{"formula": "MnRhSnO6", "sg": "P42nm", "xc": "r2SCAN+U", "formation energy [eV per atom]": -1.5}